Simulation summary

gold (Fm-3m, #225), free-standing [100] NW (diameter 0.47 nm), 4 atoms per unit cell
functional: RPBE on rescaled r²SCAN geometries
electronic density of states at the Fermi energy, N(EF): 0.693 states/(eV atom)

RuSi (Pm-3m), randomly placed Si atoms on Ru sites, 6.1 per 100 lattice sites, or 12% of the Ru sites
functional: LDA on PBEsol geometries
remark: many defects may have changed form on relaxing; not fully relaxed
electronic density of states at the Fermi energy, N(EF): 0.24 states/(eV atom)

ruthenium aluminide (Pm-3m, #221), freestanding 2.95-nm-thick (110)-oriented thin film, 14-layer slab
functional: PBEsol + non-self-consistent spin-orbit coupling on rescaled r²SCAN geometries
remark: functionals differ widely on its moments
electronic density of states at the Fermi energy, N(EF): 0.810 states/(eV atom)

ditantalum silicide (I4/mcm, #140), tantalum atoms randomly occupying silicon lattice sites, concentration 19% on the silicon sublattice, 6.2 per 100 sites overall
functional: r²SCAN on PBEsol geometries
remark: many defects may have changed form on relaxing
electronic density of states at the Fermi energy, N(EF): 0.63 states/(eV atom)

cobalt aluminide (Pm-3m, #221), randomly located oxygen interstitial defects (O_i), 2.8 for every 100 atomic sites of the perfect crystal
functional: PBEsol
remark: the interstitials may not be on their most stable site
electronic density of states at the Fermi energy, N(EF): 0.39 states/(eV atom)

W2N (I41/amd), randomly placed Cl atoms on N sites, 6.2 per 100 lattice sites, or 19% of the N sites
functional: LDA on PBEsol geometries
remark: the lattice partly rebuilt itself on relaxing; a cell changed shape, which a film might not allow; not fully relaxed
electronic density of states at the Fermi energy, N(EF): 0.50 states/(eV atom)

tantalum nitride (P-6m2, #187), freestanding 0.72-nm-thick (0001)-oriented thin film, 5 atomic layers thick, Ta-terminated top and bottom, top side covered with 6.7 ordered Cl adatoms per nm²
functional: PBEsol on rescaled r²SCAN geometries
remark: a slightly lower magnetic state may exist
DOS at EF per conductor atom: 0.364 states/(eV atom)

tungsten (Im-3m, #229), freestanding 4.04-nm-thick (110)-oriented thin film, 18-layer slab
functional: PBEsol on rescaled r²SCAN geometries
electronic density of states at the Fermi energy, N(EF): 0.510 states/(eV atom)

Ni5Al3 in amorphous form, quenched from the melt
functional: PBEsol
remark: a learned potential made the glass
Fermi-level density of states: 0.60 states/(eV atom)
energy above the Cmmm crystal: 0.173 eV/atom

molybdenum disilicide (I4/mmm, #139), freestanding 1.17-nm-thick (001)-oriented thin film, 9 atomic layers thick, terminated on each side by Si 1.29 Å above the next Mo plane before relaxation, ordered top-side O adsorption at 9.7×10¹⁴ atoms/cm²
functional: PBEsol on rescaled r²SCAN geometries
remark: partly reconstructed from the ideal cut
DOS at EF per conductor atom: 0.242 states/(eV atom)

tantalum arsenide (I4_1md, #109), free-standing [110] NW (diameter 0.6 nm), 8 atoms/cell, cell formula Ta4As4
functional: PBEsol on rescaled r²SCAN geometries
remark: partly reconstructed from the ideal cut
electronic density of states at the Fermi energy, N(EF): 0.340 states/(eV atom)

zirconium nitride (Fm-3m, #225), free-standing [110] NW (diameter 0.61 nm), 8 atoms/cell, cell formula Zr4N4
functional: PBEsol on rescaled r²SCAN geometries
smearing-broadened DOS(EF) for an in-gap Fermi level: 0.0802 states/(eV atom)

cobalt disilicide (Fm-3m, #225), freestanding 0.71-nm-thick (100)-oriented thin film, 5 atomic layers thick, Si-terminated top and bottom, top side covered with 7.1 ordered O adatoms per nm²
functional: r2SCAN
DOS at EF per conductor atom: 0.414 states/(eV atom)

copper (Fm-3m, #225), freestanding 3.92-nm-thick (111)-oriented thin film, 19-layer slab
functional: r2SCAN
electronic density of states at the Fermi energy, N(EF): 0.288 states/(eV atom)

TiSi2 (Cmcm), free-standing 0.53 nm thick (001) film, 3 atomic layers
functional: r2SCAN
electronic density of states at the Fermi energy, N(EF): 0.424 states/(eV atom)

palladium silicide (P-62m, #189), Si lattice sites left vacant at random, concentration 17% on the silicon sublattice, 5.8 per 100 sites overall
functional: LDA on PBEsol geometries
remark: many defects may have changed form on relaxing; a cell changed shape, which a film might not allow
electronic density of states at the Fermi energy, N(EF): 0.36 states/(eV atom)